First-principles data

Experimentally, unstrained HfO2 (phase not stated) has a band gap of 5.6 eV. With HSE06@PBE, we obtain for HfO2 (C2/m) (-0.8% biaxial strain in the (100) plane) a computed energy band gap of 6.87 eV.

Calculations on Sn₂Si₃C₅ (R3m) with MACE-MPA-0 (machine-learned potential) yield a lowest zone-center optical phonon frequency (negative if imaginary) of 70.09 cm-1.

With LAK, we obtain for SnTiBa₂O₆ (P4/mmm) (under uniaxial strain of +3% in the [110] direction) (remark: doubtful) a hole eff. mass (directional harmonic avg.) of 1.320 m_0.

With MACE-MPA-0+D3(BJ) (machine-learned potential), we obtain for LiAlSbNbO₆ (Pm) (remark: without LO-TO splitting) a highest phonon wavenumber at q = 0 (without LO–TO splitting) of 814 cm-1.

With r2SCAN, we obtain for Al₃P₂As (Imm2) a bulk modulus B_0 of 86 GPa.

Calculations on a freestanding sheet of Al₄TeSe₂S (uniaxially strained in-plane by +4%, normal to a shortest lattice vector, remaining dimensions unchanged) with PBE0@PBE (remark: doubtful) yield an EA of 3.33 eV.

Calculations on AlGaIn₃P₅ (Imm2) with LAK yield an electron band mass of 0.19 m_0.

Calculations on Al₅Ni₄Co (P4/mmm) (under uniaxial strain of +0.5% in the [100] direction) with EAM (force field) yield a strain energy of 0.085 meV per atom and a uniaxial normal stress (compression negative) of 0.476 GPa.